Computed values

compound  case  functional  remark  mean F-In ICOHP (added F bonded to 2 In) [eV]  mean F-In bond order ICOBI (added F bonded to 2 In)
hydroxylated bixbyite In2O3(111) (3.4 bridging OH nm⁻²) after exchange of 3.4 OH nm⁻² for F  simulation cell with a 1.78 nm² cross-section parallel to the surface  r²SCAN+rVV10  from a provisional projection  -2.94  0.31